Calculations on Ga6NP5 (C222) with PBE yield an average electron effective mass of 0.10 m_e.
With PBE+D3(BJ), we obtain for orthorhombic Au1 In3 P4 (Pmmm) (same cell size and shape as In3GaP4) a density of electronic states g(E) within roughly 0.2 eV on either side of the Fermi level of 0.376 states/eV per atom.
With r²SCAN+rVV10, we obtain for rhombohedral C1 Ge1 Si1 Sn1 (R3m) a density of electronic states g(E) within roughly 0.2 eV on either side of the Fermi level of 0.186 states/eV per atom.
With PW91, we obtain for trigonal Re2 S3 Se5 W2 (P3m1) a density of electronic states g(E) within roughly 0.4 eV on either side of the Fermi level of 0.433 states/eV per atom.
Calculations on tetragonal La1 Na1 O6 Sn2 (P4/mmm) (at p = 12 GPa) with MACE-MPA-0 (machine-learned potential) yield a V/N of 12.7 Å3/atom.
Calculations on orthorhombic Br2 Cu2 Se1 (Pmmm) (at p = 2 GPa) with r²SCAN+D3(BJ) yield a density of electronic states g(E) within roughly 0.2 eV on either side of the Fermi level of 0.750 states/eV per atom.
With PBE+D3(BJ), we obtain for 3R-niobium diselenide (-1.5% biaxial strain parallel to (0001)) a strain along the (0001) plane normal of 0.540 %.
With PBEsol, we obtain for cubic Ge1 Sn7 (P-43m) (+0.8% [110] uniaxial strain) a V/N of 33.2 Å3/atom.
Calculations on RuNi2Ga (Fm-3m) with WC yield a density of electronic states g(E) within roughly 0.2 eV on either side of the Fermi level of 1.462 states/eV per atom, a mean magnitude of the group velocity on the Fermi surface of 1.561 10⁵ m/s, a spin polarization near EF of -43.43 % and a maximum site-projected spin moment of 0.628 μ_B.
With GW (G0W0 from PBE), we obtain for orthorhombic In1 N4 Sc3 (Pmmm) a calculated E_gap of 1.55 eV.
Calculations on trigonal Ge1 Si1 (P-3m1) with MACE-MPA-0 (machine-learned potential) yield an elastic constant C44 of 39.59 GPa, a polycrystalline Poisson's ratio ν (Hill average) of 0.259, a HV (empirical estimate) of 6.771 GPa, a longitudinal sound velocity vl (polycrystalline) of 5.993 km/s, an aggregate shear-wave velocity VS of 3.419 km/s and a θD^el of 405.0 K.
With MACE-MPA-0 (machine-learned potential), we obtain for tetragonal Au1 O2 Tl1 (P4mm) (remark: doubtful: it includes the strain energy of another functional's geometry) a formation energy of -0.24 eV per atom.
Calculations on monoclinic Al1 B5 N3 P3 (Cm) (-0.8% biaxial strain parallel to (001)) with PBE+D3(BJ) yield a V/N of 11.7 Å3/atom.
With PBEsol, we obtain for SnGe2S3 (Cm) (remark: doubtful: it relaxed to a cell whose proportions differ from the given one's by over 8%) a formation energy of -0.40 eV per atom.
Calculations on hexagonal Ge1 O4 Sn1 (P-6m2) with r²SCAN yield a V/N of 24.4 Å3/atom.
With MACE-MPA-0 (machine-learned potential), we obtain for rhombohedral C1 Mg1 Se1 Sn1 (R3m) (-1.6% [11-20] uniaxial strain) a V/N of 21.8 Å3/atom.